CaAuGa6 (space group P4/mmm, no. 123) (biaxial ε_∥ = +3%, (001) plane) was studied in r²SCAN (remark: doubtful), where its longest Ca bond length in the first coordination shell equals 3.435 angstrom.
ordered Sr0.5Ca0.5MgZnGe2 (space group C222, no. 21) (ε_[001] = -1%, uniaxial) was studied in r²SCAN, where its longest Ca bond length in the first coordination shell equals 3.528 angstrom and its mean lateral strain ε_lat equals 0.304 %.
Within HSE06, CaZrSiGeO7 (space group P1, no. 1) (biaxial ε_∥ = -0.8%, (001) plane) is found to have a longest Ca bond length in the first coordination shell of 2.669 angstrom and a lattice strain Δd/d_0 of the (001) planes of 0.667 %.
Within r²SCAN, Ca2CuF8 (space group C2/m) (+1% biaxial strain in the (010) plane) is found to have a longest Ca bond length in the first coordination shell of 2.489 angstrom and a lattice strain Δd/d_0 of the (010) planes of -0.469 %.
Within r²SCAN, CaCuO2 (space group Cmmm, no. 65) (at 16 gigapascals) is found to have a longest Ca bond length in the first coordination shell of 2.427 angstrom and a relative change in volume ΔV/V_0 of -9.935 %.
Within r²SCAN, Ba3Sr2CaPd3Ag3 (space group C2, no. 5) (biaxial ε_∥ = +1%, (100) plane) is found to have a longest Ca bond length in the first coordination shell of 3.597 angstrom and a lattice strain Δd/d_0 of the (100) planes of -0.691 %.
Sr3CaAu6Ag2 (space group F222) (at 2 GPa) was studied in r²SCAN, where its longest Ca bond length in the first coordination shell equals 3.305 angstrom and its relative change in volume ΔV/V_0 equals -3.591 %.
CaPb2Te3 (space group Immm, no. 71) (ε_[010] = +0.5%, uniaxial) was studied in r²SCAN, where its longest Ca bond length in the first coordination shell equals 3.263 angstrom and its mean lateral strain ε_lat equals -0.043 %.
Within HSE06, CaN6 (space group Fddd, no. 70) (biaxial ε_∥ = -2.4%, (100) plane) is found to have a longest Ca bond length in the first coordination shell of 2.615 angstrom and a lattice strain Δd/d_0 of the (100) planes of 1.769 %.
Within r²SCAN, ordered Ba0.5Ca1.5SnSb2 (space group C2, no. 5) (at 1 gigapascals) is found to have a longest Ca bond length in the first coordination shell of 3.487 angstrom and a relative change in volume ΔV/V_0 of -2.239 %.
Within r²SCAN, BaCaGeS4 (space group P2_1/m, no. 11) (ε_[100] = -1%, uniaxial) is found to have a longest Ca bond length in the first coordination shell of 2.974 angstrom and a mean lateral strain ε_lat of 0.257 %.
ordered Ba0.5Ca0.5TiO3 (space group Amm2, no. 38) (biaxial ε_∥ = +1.5%, (010) plane) was studied in r²SCAN, where its longest Ca bond length in the first coordination shell equals 2.952 angstrom and its lattice strain Δd/d_0 of the (010) planes equals -0.706 %.
BaCa2Sn (space group Cmcm, no. 63) (biaxial ε_∥ = +0.8%, (001) plane) was studied in r²SCAN, where its longest Ca bond length in the first coordination shell equals 3.279 angstrom and its lattice strain Δd/d_0 of the (001) planes equals -1.071 %.
Within PBEsol, Ca2MnS3 (space group C2/m, no. 12) (at 2 gigapascals) is found to have a longest Ca bond length in the first coordination shell of 2.763 angstrom and a relative change in volume ΔV/V_0 of -2.731 %.
Within r²SCAN, CaAg2 (space group Imma) is found to have a longest Ca bond length in the first coordination shell of 4.048 angstrom.
Within HSE06, Ca5MgTe5S (space group Cm, no. 8) (biaxial ε_∥ = -1.5%, (100) plane) is found to have a longest Ca bond length in the first coordination shell of 3.297 angstrom and a lattice strain Δd/d_0 of the (100) planes of 1.072 %.
Ca2Si3O8 (space group C2/m) (-1% biaxial strain in the (001) plane) was studied in HSE06, where its longest Ca bond length in the first coordination shell equals 2.433 angstrom and its lattice strain Δd/d_0 of the (001) planes equals 0.851 %.
Within r²SCAN, Ca4AgSnN2 (space group Amm2, no. 38) (ε_[001] = +2.4%, uniaxial) is found to have a longest Ca bond length in the first coordination shell of 2.510 angstrom and a mean lateral strain ε_lat of -0.521 %.
Within HSE06, Ca2V3O8 (space group C2/m, no. 12) (biaxial ε_∥ = +0.75%, (001) plane) is found to have a longest Ca bond length in the first coordination shell of 2.441 angstrom and a lattice strain Δd/d_0 of the (001) planes of -0.689 %.
Within r²SCAN, CaGa4O7 (space group C2/c) (+2.4% uniaxial strain along [100]) is found to have a longest Ca bond length in the first coordination shell of 2.406 angstrom and a mean lateral strain ε_lat of -0.785 %.
NaCa2Ga4 (space group Immm, no. 71) was studied in r²SCAN, where its longest Ca bond length in the first coordination shell equals 3.939 angstrom.
CaMgMo2N6 (space group P1) (-1% biaxial strain in the (010) plane) was studied in r²SCAN, where its longest Ca bond length in the first coordination shell equals 2.657 angstrom and its lattice strain Δd/d_0 of the (010) planes equals 0.858 %.
Within HSE06, calcium orthostannate (space group Pbam, no. 55) (biaxial ε_∥ = +1.5%, (001) plane) is found to have a longest Ca bond length in the first coordination shell of 2.833 angstrom and a lattice strain Δd/d_0 of the (001) planes of -0.767 %.
Within r²SCAN, Ca3TaO6 (space group C2/m, no. 12) (biaxial ε_∥ = +3%, (100) plane) is found to have a longest Ca bond length in the first coordination shell of 2.434 angstrom and a lattice strain Δd/d_0 of the (100) planes of -2.908 %.